barium phosphide(332) slab (space group Ia-3, cubic), outermost layer Ba, subsurface Ba, half a layer of P, Ba2P2, Ba3P2 (out of Ba5P2) and Ba and, on the other side, outermost layer 2 Ba (out of Ba5P2), subsurface Ba, half a layer of P, Ba, 2 P and Ba / r2SCAN+rVV10 / average surface energy 0.52 J m⁻² / energy of filled surface states above the top of the valence band 0.31 eV / empty surface state depth below E_C 0.34 eV / isotropic part of the mean tensile surface stress 0.4 N/m
Ba3 Ca2 N6 Si2 (space group C2/c, monoclinic), point defect C_N, site 8f at 0.21 0.09 0.45 / DD-RSH-CAM / donor level (+1/0) above E_v 0.21 eV / donor level (+1/0) below E_c 2.90 eV / acceptor level (0/−1) above E_v 1.64 eV / acceptor level (0/−1) below E_c 1.47 eV